Calculated properties

Crystal & System & Functional & Remark & Zinc-67 quadrupolar coupling C_Q [MHz] \\
\hline
low-density a-InGaZnO4 model with ρ = 5.24 g·cm⁻³ & Zn atom (bonded to 5 O; 2.67 Å from the defect) at interstitial H (charge -1; as H on metal; nearest metals In at 1.8 Å, Zn at 2.7 Å, Zn at 2.7 Å, Ga at 2.9 Å and Ga at 3.3 Å) & LAK on r2SCAN geometries & such values missed their lab check; a learned potential made the glass; usually not the lowest form at this charge & 13.0 \\